Calculated properties

Calculations on copper replacing nitrogen in Ta4N3 (I4/mmm, no. 139) (rocksalt superstructure with ordered vacancies, minimum over the inequivalent sites) with optB86b-vdW on r2SCAN geometries (remark: not checked against measurements) yield a solution energy of Cu relative to bulk Cu and N2 of 5.72 eV.

With B3LYP-D4/C-PCM, we obtain for the second intermediate in the aqueous cleavage of the Si-N bond of Si(OH)2F-NHSiH3 (a cluster model of silicon nitride) by OH⁻ with N(CH3)4⁺ (3 further explicit waters, etchant at 1 mol/L, its parts already together, associative path; at this point: adduct) a Si-N bond distance (bond to the leaving group) of 2.036 Å.

Calculations on the reaction H2O* + F* → HF* + OH* on Rh(100) with RPBE//rev-vdW-DF2 (remark: a lower minimum lies just before the saddle; no saddle was found on the path; the top lies below the separated reactants or products) yield a top of the proposed energy profile, referenced to the individually adsorbed reactants of 0.03 eV.

Calculations on Ta(NMe2)5 adsorbed on hydroxylated wurtzite ZnO(0001), with 5.6 bridging OH per nm² (coverage 0.92 per nm², intact) with ωB97M-V//r2SCAN+rVV10 (remark: not checked against measurements; the slab has an unscreened polarization field; a bond of the surface opens) yield an energy of adsorption, negative when adsorption is favorable of -2.24 eV.

Calculations on the dissociation of adsorbed MoP(PF3) into adsorbed Mo(PF3) and P on Mo/N-terminated β-Mo2N(001) with RPBE//rev-vdW-DF2 (remark: the saddle has no imaginary mode on a rigid slab; the barrier may be too low, as DFT didn't follow the whole path) yield an Ea from the adsorbed reactant of 0.68 eV.

Calculations on carbon replacing oxygen next to lanthanum replacing hafnium in ordered Hf0.5Zr0.5O2 (Pc, no. 7) (ordered alloy, lowest-energy configuration for each charge state) with r2SCAN (remark: the pair may not be bound; not checked against measurements) yield a lowest eigenvalue of the elastic dipole tensor in charge state -3, with the Fermi level at the VBM (positive for lattice expansion) of 23.3 eV, a median eigenvalue of Pij for q = -3 and EF = Ev (positive = lattice expansion) of 36.2 eV and a P1 in the -3 charge state for EF = Ev (elastic dipole principal values ordered P1 ≥ P2 ≥ P3, positive for dilatation of the crystal) of 43.0 eV.

With ωB97X-D3(BJ), we obtain for gaseous PMe2(SiMe3)⁺ (doublet, cation of: dimethyl(trimethylsilyl)phosphine) a zero-point vibrational energy of 5.117 eV.

With HSE06 at r2SCAN's lattice, we obtain for Be on In's site next to P on In's site in zinc-blende InP (F-43m) (charge +1, Cs symmetry) (remark: further local modes may be missing; the cell may be too small) an average distance between the defect Be and its 3 neighbouring P atoms in a supercell of 64 lattice sites sampled at a single k-point of 2.241 Å and a mean P–P distance (defect P to 4 neighbours, 64-site cell, 1 k-point) of 2.272 Å.

Calculations on an individual Au adatom on Cu(110) at +1.5% (tensile) in-plane biaxial strain with transition-state theory on PBEsol with r2SCAN+rVV10's prefactor (remark: not checked against measurements; the prefactor is assumed, and may be tenfold off) yield an adatom-surface atom exchange rate per path at 25 °C of 190000 s⁻¹, an adatom-surface atom exchange rate per path at 100 °C of 4.6e+06 s⁻¹, an adatom-surface atom exchange rate per path at 250 °C of 1.7e+08 s⁻¹ and an adatom-surface atom exchange rate per path at 400 °C of 1.3e+09 s⁻¹.

With r2SCAN with semicore states, we obtain for an O atom (bonded to 3 In at 2.03 to 2.17 Å) in amorphous form of In2O3 (pristine, quenched model 7) (remark: such values missed their lab check; a learned potential made the glass; the sign means little, as η is near 1) a ¹⁷O quadrupole coupling constant (C_Q) of -3.27 MHz.

Calculations on Cl substituting for Al at the Σ5 (210)[001] symmetric tilt grain boundary in CsCl-type RuAl (0.84 solute atoms per nm²) with r2SCAN yield a closest Cl-Ru approach of 2.29 Å, a closest Cl-Al approach of 2.73 Å, a QTAIM (Bader) atomic charge of the Cl solute of -0.63 e and a normal expansion relative to the clean grain boundary of 0.01 Å.

Calculations on S on O's site in monoclinic ZrO2 (P21/c) (charge -1, spin 1/2, on the O site with 3 Zr at a mean 2.09 Å, about C1 symmetry, nucleus: O with 4 Zr at 2.15 to 2.28 Å, 3.82 Å from the atom with the most spin) with r2SCAN on HSE06 geometries yield an eQV_zz/h at the ¹⁷O nucleus of -0.44 MHz and a net spin within the atom's Voronoi cell of 0.020 electrons.

Calculations on gaseous MoCl2(OEt) (name: dichloro(ethoxo)molybdenum) with binary-encounter-Bethe (BEB) theory on G0W0 levels//ωB97X-D3(BJ) (remark: not checked against measurements) yield a peak value of the total electron ionisation cross-section Q_ion of 19.6 Å² and an electron kinetic energy at the ionisation cross-section peak (E_peak) of 74 eV.

With r2SCAN+rVV10//rev-vdW-DF2, we obtain for OH adsorbed on Cl-precovered Ir(111) with 7.8 Cl atoms per nm² (periodic surface cell of 1.03 square nanometres) (remark: the same calculation in rev-vdW-DF2 missed its lab check on clean surfaces; the layer rearranges into a higher form than its reference, and a lower one may exist; the search may have missed a lower arrangement of the layer) an E_form using H2O gas and H2 gas as references of 0.46 eV and a ΔE_ads relative to the clean surface (positive = weaker adsorption) of 0.36 eV.

Calculations on an O atom (in C2H2F3O2; bonded to C, and to Si of the surface) of reacted CF3COOH (turned into C2H2F3O2 (with H from the slab, on Si)) on Si(111):H with a single H on every topmost Si atom (areal coverage of 0.87 per square nanometer) with r2SCAN on r2SCAN+rVV10 geometries (remark: other products may be lower) yield a Bader charge on O in the ground state of -1.39 e, a Bader atomic charge q(O) in the core-hole final state, hole charge counted of -0.81 e and a screening electrons gained by the adsorbate with the core hole (Bader count, which overstates charge transfer) of 0.20.

Calculations on an ordered monolayer of the aminosilane C16H21NSi (O-H* + R-SiMe2(NMe2) → O-SiMe2R* + HNMe2, R = biphenyl-4-yl) on 4H-SiC(0001), with one OH on each top Si atom (2.44 molecules per nm², 1 per cell) with rev-vdW-DF2 (remark: this kind of calculation missed its lab check; on the hexagonally stacked one of this polytype's two terraces; such tilts were far too large) yield a tail tilt angle θ from the surface normal of 53 degrees.